First-principles data

r²SCAN predicts that BiY2SbO8(010) [Cmmm, #65] (d_slab = 7.2 Å) has a VBM depth below vacuum of 7.52 eV. rVV10 gives the Cl_Se defect (site 1 of 6) in Mo3NbSe6Te2 [P1, #1] (1 of 12 replaced) (remark: doubtful: it relaxed to a cell whose proportions differ from the given one's by over 8%) a substitution energy of 0.24 eV. GGA-PBEsol predicts that Cs substituting for Ba in Ba2HfTaO6 [Fm-3m] (1 in 8) has a substitution energy of 1.43 eV. r²SCAN gives TaLaN2O [Fmmm, #69] (remark: doubtful) a directional harmonic mean hole mass ⟨1/m_h*⟩⁻¹ of 0.318 m₀. rVV10 gives an isolated sheet of stannic sulfide [R-3m, #166] (1L nanosheet) a cleavage energy E_cl of 0.35 J/m². r²SCAN+rVV10 predicts that the neutral V_Tl defect in cubic thallium manganese trichloride (cell size N_atoms = 30) (remark: doubtful) has a total spin moment m_s of the cell of 0.013 μB and a largest on-site spin moment of 4.436 μB. HSE06 gives NbHf2TiO8(010) [Cmmm, #65] (d_slab = 10.2 Å) (remark: doubtful: it includes the strain energy of another functional's geometry) a surface energy γ of 1.00 J/m². HSE06 predicts that ordered Sn0.1Si0.9 [I-4, #82] has a calculated widest band gap in the vicinity of the Fermi level of 1.144 eV and a calculated energy separation between the highest filled and lowest empty states of 1.144 eV. HSE06 gives the neutral Al_i defect in AlPd3Sr2Si4 [P-4m2, #115] (30 atoms per supercell, pure elements as reference) (remark: doubtful: it includes the strain energy of another functional's geometry) an E_f of 1.32 eV. r²SCAN+rVV10+SOC predicts that the Cd_In defect in ordered In0.5Ga1.5NSb [C2, #5] (1 of 4 replaced) has a near-Fermi-level density of states (DOS, window half-width ≈ 0.4 eV) of 0.183 states/eV per atom. HSE06 predicts that Bi substituting for Ni in Ni3Si [Pm-3m] (1 in 24) has a near-Fermi-level density of states (DOS, window half-width ≈ 0.4 eV) of 0.375 states/eV per atom. HSE06 gives a neutral Ni vacancy (4-fold site) in HfNi7As2 [I4/mmm] (50-atom cell, from the pure elements) (remark: doubtful: it includes the strain energy of another functional's geometry) an E_f of 0.09 eV. GGA-PBEsol predicts that Ag2Au4Ca(101) [I4/mmm, #139] (d_slab = 4.3 Å) has a surface energy γ of 1.11 J/m². SevenNet-l3i5+D3(BJ) (machine-learned potential) gives SnTiBa2O6 [P4/mmm, #123] a cell volume per atom of 13.6 A^3/atom. LDA gives ordered PdTeSe0.5S0.5(100) [P21, #4] (d_slab = 18.3 Å) an electron work function of 4.97 eV. GGA-PBEsol predicts that BeZnSeTe [P3m1] has a static relative permittivity of 9.4. MS1 predicts that F substituting for O (site 5 of 8) in SrUSe2O8 [P-1] (1 in 16) has a calculated energy separation between the highest filled and lowest empty states of 1.210 eV. GGA-PBEsol gives the (110) surface of CdSnBi2 [I-42d] (9.5 Å film) a surface energy γ of 0.35 J/m². HSEsol predicts that rubidium nickel tribromide(11-20) [P63/mmc, #194] (d_slab = 14.5 Å) (remark: not the ground state) has a total magnetic moment per atom of 0.40 μB per atom. HSE06 predicts that the neutral V_Ag defect in AlZn5Ag2 [I4/mmm, #139] (32 atoms per supercell, pure elements as reference) (remark: doubtful: it includes the strain energy of another functional's geometry) has an E_f of 0.20 eV. B3PW91 gives the In_B defect (site 2 of 2) in Al2B3N5 [I-4m2, #119] (x_In = 16.7%) a calculated widest band gap in the vicinity of the Fermi level of 4.148 eV and a calculated energy separation between the highest filled and lowest empty states of 4.148 eV. r²SCAN+rVV10 predicts that an isolated sheet of Sn5Mg3O8 [Cmm2, #35] (number of layers: 2) (remark: doubtful) has a VBM depth below vacuum of 4.97 eV. r²SCAN predicts that the neutral Ga_Al defect in ordered Mg3Ga0.5Al0.5 [P4/mmm, #123] (64 atoms per supercell, pure elements as reference) has an E_f of -0.37 eV. HSE06 predicts that CrInScF6(100) [C2, #5] (d_slab = 5.8 Å) has an average distance from each atom to its closest neighbor of 2.025 Å, a slab thickness between the outermost nuclei of 5.358 Å and a min. internuclear distance of 1.977 Å.